Computed values

optB88-vdW//rev-vdW-DF2 predicts that CH3C(C)CH adsorbed on the Ni(111) surface (remark: the same calculation in rev-vdW-DF2 missed its lab check) has a formation energy referenced to gas-phase CH4 and H2 of 4.00 eV.